First-principles data

4H-SiC (P63mc, hexagonal), Si-on-C antisite paired with Ti replacing Si, 4H polytype, charge +3, Cs symmetry, local vibrational mode: the 6th highest of 6, mostly of atoms other than the defect's Si, in a phonon gap by r²SCAN (remark: the ground state's spin is unsure) => fraction of the mode's kinetic energy on one Si atom 2.45 Å from the defect Si atom 0.02
rutile TiO2 (P42/mnm), vacancy of Ti next to interstitial H, charge -3, Cs symmetry, local vibrational mode: the 2nd highest of 2, a bend or wag of H across its bond to O by r²SCAN (remark: the perfect host has unstable modes in r2SCAN) => fractional contribution of the defect's hydrogen atom to the kinetic energy of the mode 0.88, fraction of the mode's kinetic energy on one O atom 0.97 Å from the defect H atom 0.08, inclination to the c axis of the motion of the hydrogen atom in the defect 67 °
cubic AlAs, O replacing As, charge -1, Cs symmetry, local vibrational mode: the 4th highest of 8, in a phonon gap by r²SCAN => fractional contribution of the defect's oxygen atom to the kinetic energy of the mode 0.20, fraction of the mode's kinetic energy on one Al atom 1.98 Å from the defect O atom 0.17, vibration angle of the defect's O atom from a ⟨110⟩ direction 4 °
α-GaN, B replacing Ga paired with the Be interstitial, charge +2, Cs symmetry, local vibrational mode: the 4th highest of 13, shared by the defect's Be and B by r²SCAN => fractional contribution of the defect's beryllium atom to the kinetic energy of the mode 0.32, fraction of the mode's kinetic energy on one N atom 1.46 Å from the defect B atom 0.29, fractional contribution of the defect's boron atom to the kinetic energy of the mode 0.25, fraction of the mode's kinetic energy on one N atom 1.55 Å from the defect B atom 0.05, fraction of the mode's kinetic energy on one N atom 1.56 Å from the defect B atom 0.03, fraction of the mode's kinetic energy on one N atom 1.64 Å from the defect Be atom 0.03
2H-WS2, C replacing S paired with C replacing S, 2H polytype, at the measured lattice, charge -2, D3h symmetry, local vibrational mode: the highest of 5, shared by the defect's C and C, 2-fold degenerate by r²SCAN => mode kinetic energy fraction on one of the two defect C atoms 0.52, fraction of the mode's kinetic energy on the other of the two defect C atoms 0.43
ZB InP, P self-interstitial, charge +1, Cs symmetry, local vibrational mode: the 4th highest of 7 found about its light atoms, mostly of atoms other than the defect's P, in a phonon gap by r²SCAN => fraction of the mode's kinetic energy on one P atom 2.23 Å from the defect P (larger fraction of 2 such atoms) 0.28, mode KE fraction on a P neighbor at 2.23 Å from the defect P (lower value of 2 such neighbors) 0.24, modal KE fraction (nearby P, higher value of 2) 0.13, fraction of the mode's kinetic energy on a nearby P atom (smaller contribution of 2 such atoms) 0.10
cubic GaAs, B replacing Ga paired with Mg replacing Ga, charge -1, Cs symmetry, local vibrational mode: the 5th highest of 6 by r²SCAN => fractional contribution of the defect's magnesium atom to the kinetic energy of the mode 0.75, fraction of the mode's kinetic energy on one As atom 2.55 Å from the defect Mg atom 0.12, fraction of the mode's kinetic energy on one As atom 2.14 Å from the defect B atom 0.10, vibration angle of the defect's Mg atom from a ⟨110⟩ direction 8 °
hexagonal GeO2, Al replacing Ge paired with Si replacing Ge, charge -1, C1 symmetry, local vibrational mode: the 6th highest of 11, in a phonon gap by r²SCAN (remark: may lie within the host's longitudinal optical band) => fraction of the mode's kinetic energy on an O atom 1.75 Å from the defect's Al (smaller fraction of 2 such atoms) 0.03, fraction of the mode's kinetic energy on one O atom 1.59 Å from the defect Si atom 0.02, inclination to the c axis of the motion of the silicon atom in the defect 81 °
alpha-Al2O3, C replacing O paired with N replacing O, charge +2, C1 symmetry, local vibrational mode: the highest of 2, shared by the defect's C and N by r²SCAN => fractional contribution of the defect's carbon atom to the kinetic energy of the mode 0.55, fractional contribution of the defect's nitrogen atom to the kinetic energy of the mode 0.41, inclination to the c axis of the motion of the carbon atom in the defect 35 °
wurtzite AlN, Zr replacing Al paired with the N self-interstitial, charge -2, Cs symmetry, local vibrational mode: the highest of 3 by r²SCAN => fractional contribution to the kinetic energy of the mode from one nitrogen atom located 2.28 Å from the defect nitrogen 0.75, fractional contribution to the mode kinetic energy from an Al atom in the neighbourhood of the defect 0.12, fractional contribution of the defect's nitrogen atom to the kinetic energy of the mode 0.10
hexagonal La2O3, Si replacing La paired with the H interstitial, charge 0, Cs symmetry, local vibrational mode: the 6th highest of 7 by r²SCAN => fraction of the mode's kinetic energy on one O atom 1.68 Å from the defect Si atom 0.40, fractional contribution of the defect's hydrogen atom to the kinetic energy of the mode 0.32, fractional contribution of the defect's silicon atom to the kinetic energy of the mode 0.16, fraction of the mode's kinetic energy on one O atom 1.65 Å from the defect Si atom 0.06, inclination to the c axis of the motion of the hydrogen atom in the defect 55 °
wurtzite ZnO, Ag replacing Zn paired with Al replacing Zn, charge +1, C1 symmetry, local vibrational mode: the 4th highest of 8, mostly of atoms other than the defect's Al by r²SCAN => fractional contribution to the mode's kinetic energy from the larger contributor of 2 oxygen atoms 1.80 Å from the defect's aluminum 0.32, fraction of the mode's kinetic energy on an O atom 1.80 Å from the defect's Al (smaller fraction of 2 such atoms) 0.32, fraction of the mode's kinetic energy on one O atom 1.79 Å from the defect Al atom 0.22, fraction of the mode's kinetic energy on one O atom 1.75 Å from the defect Al atom 0.07, fractional contribution of the defect's aluminum atom to the kinetic energy of the mode 0.04
zinc-blende GaP, H interstitial paired with the H interstitial, charge 0, D2d symmetry, local vibrational mode: the 3rd highest of 3, mainly a rattling of the whole H2 molecule by r²SCAN => mode kinetic energy fraction on one of the two defect H atoms 0.48, fraction of the mode's kinetic energy on the other of the two defect H atoms 0.48, vibration angle from a ⟨100⟩ direction for the other defect H atom 1 °
diamond (C), substitutional Mg paired with the H interstitial, charge -1, Cs symmetry, local vibrational mode: the 4th highest of 4, mostly of atoms other than the defect's H and Mg by r²SCAN (remark: may depend on the cell's size and k-points) => mode KE fraction on one C at 2.00 Å from defect Mg (higher of 2 values) 0.13, fraction of the mode's kinetic energy on a C atom 2.00 Å from the defect's Mg atom (smaller fraction of 2 such atoms) 0.12, modal KE fraction (nearby C, higher value of 2) 0.10, fraction of the mode's kinetic energy on a nearby C atom (smaller contribution of 2 such atoms) 0.10, fraction of the mode's kinetic energy on a C atom 2.03 Å from the defect's Mg atom 0.06, mode KE fraction on one C at 1.78 Å from defect Mg (higher of 2 values) 0.03
diamond-cubic Ge (Fd-3m, cubic), F interstitial paired with the O interstitial, at the measured lattice, charge +1, Cs symmetry, local vibrational mode: the 4th highest of 4 by r²SCAN => fractional contribution of the defect's fluorine atom to the kinetic energy of the mode 0.40, fraction of the mode's kinetic energy on a Ge atom 1.99 Å from the defect's F atom 0.25, fractional contribution to the mode kinetic energy from a Ge atom in the neighbourhood of the defect 0.12, fraction of the mode's kinetic energy on a Ge atom 1.76 Å from the defect's O atom 0.05, vibration angle of the defect's F atom from a ⟨100⟩ direction 9 °
zinc-blende CdTe (F-43m), P on Te's site next to P on Te's site, charge +2, C1 symmetry, local vibrational mode: the 7th highest of 7 found about its light atoms by r²SCAN (remark: may lie within the host's longitudinal optical band) => fractional contribution to the mode kinetic energy from a Te atom in the neighbourhood of the defect 0.20, fraction of the mode's kinetic energy on a Cd atom 2.55 Å from the defect's P atom 0.19, mode KE fraction on one Cd at 2.60 Å from defect P (higher of 2 values) 0.09, mode kinetic energy fraction on one of the two defect P atoms 0.07, fraction of the mode's kinetic energy on the other of the two defect P atoms 0.07, fraction of the mode's kinetic energy on a Cd atom 2.51 Å from the defect's P atom 0.06
baddeleyite (ZrO2), Si replacing Zr paired with a vacant Zr site, charge -4, C1 symmetry, local vibrational mode: the highest of 3, mainly a stretch of O-Si by r²SCAN => fractional contribution to the mode's kinetic energy from the larger contributor of 2 oxygen atoms 1.58 Å from the defect's silicon 0.49, fractional contribution of the defect's silicon atom to the kinetic energy of the mode 0.37, fraction of the mode's kinetic energy on an O atom 1.58 Å from the defect's Si (smaller fraction of 2 such atoms) 0.11